DD-PBE0 on HSE06 geometries run on monoclinic ZrO2 (P21/c), complex of a C substitutional on O and a Cl substitutional on O, charge -2, spin 1/2, on the O site with 4 Zr at a mean 2.21 Å and the O site with 3 Zr at a mean 2.09 Å, about C1 symmetry, nucleus: Zr with 7 O at 2.02 to 2.31 Å, 3.27 Å from the atom with the most spin (remark: hardly checked against measurements for such a metal; much of the isotropic part may be the PAW potential's error; the isotropic part is numerically unsure by about 3 MHz; the orbital term is left out, and may be large; the isotropic part lacks core polarization) finished: a_iso(⁹¹Zr) = 4.91 MHz